Formula & Symmetry & Case & Theory & Result \\
\hline
Mn3RhSe6 & R3, No. 146 & (01-12) surface plane, Se termination above Se and 2 Mn and, on the other side, 2 Se termination above MnRh & r2SCAN meta-GGA & mean specific surface energy 0.45 J/m2; directionally averaged mean tensile surface stress f 0.9 N/m \\
Ca7CuPt2O12 & C2, No. 5 & (100) surface plane, half a plane of O termination above half a plane of O and Ca3Cu and, on the other side, half a plane of O termination above half a plane of O and 2 Ca & r2SCAN meta-GGA & mean specific surface energy 1.41 J/m2; energy of filled surface states above the top of the valence band 0.20 eV; unoccupied surface-state position below the conduction band edge 0.74 eV; directionally averaged mean tensile surface stress f 0.9 N/m \\
Ru2Ge3 & P-4c2, No. 116 & (102) surface plane, Ge termination above Ge and Ge and, on the other side, Ge termination above Ge and 2 Ru & r2SCAN meta-GGA & mean specific surface energy 1.55 J/m2; directionally averaged mean tensile surface stress f 1.2 N/m \\
BaMgIn11 & C2/m, No. 12 & (021) surface plane, In termination above In and MgIn3 and, on the other side, BaIn4 termination above In & r2SCAN meta-GGA & mean specific surface energy 0.40 J/m2; directionally averaged mean tensile surface stress f 0.9 N/m \\
SrHgPb & P63mc, No. 186 & (0001) surface plane, Hg termination above Pb and, on the other side, Sr termination above Pb & r2SCAN meta-GGA & mean specific surface energy 0.62 J/m2; directionally averaged mean tensile surface stress f -0.2 N/m \\
Eu2Co12P7 & P-6 & (0001) surface, ending in EuCo6P4 over EuCo6P3 and, on the other side, ending in EuCo6P3 over EuCo6P4 & r2SCAN meta-GGA & mean specific surface energy 1.88 J/m2; directionally averaged mean tensile surface stress f 2.2 N/m \\
Cu3SbSe4 & I-42m & (110) surface, ending in Se over 2 Cu and, on the other side, ending in CuSbSe2 over Se & r2SCAN meta-GGA & mean specific surface energy 0.31 J/m2; directionally averaged mean tensile surface stress f 0.6 N/m \\
BaZn2Al2 & I4/mmm, No. 139 & (001) surface plane, Ba termination above Zn and, on the other side, Zn termination above 2 Al & r2SCAN meta-GGA & mean specific surface energy 0.95 J/m2; directionally averaged mean tensile surface stress f 0.6 N/m \\
Gd2CuO4 & Cmce, No. 64 & (111) surface plane, O termination above 2 Cu and, on the other side, 2 O termination above 2 Gd & r2SCAN meta-GGA & mean specific surface energy 1.19 J/m2; directionally averaged mean tensile surface stress f 2.1 N/m \\
YbPdPb & P-62m, No. 189 & (11-21) surface plane, half a plane of Pd termination above Pb and, on the other side, half a plane of Pd termination above 2 Pd & r2SCAN meta-GGA & mean specific surface energy 0.88 J/m2; directionally averaged mean tensile surface stress f 1.0 N/m \\
BaAg2Ge2 & I4/mmm & (001) surface, ending in Ba over Ge and, on the other side, ending in Ge over 2 Ag & r2SCAN meta-GGA & mean specific surface energy 1.02 J/m2; directionally averaged mean tensile surface stress f -0.6 N/m \\
C15 YRh2 & - & (100) surface plane, Y termination above 2 Rh and, on the other side, 2 Rh termination above Y & r2SCAN meta-GGA & mean specific surface energy 2.02 J/m2; directionally averaged mean tensile surface stress f 2.2 N/m \\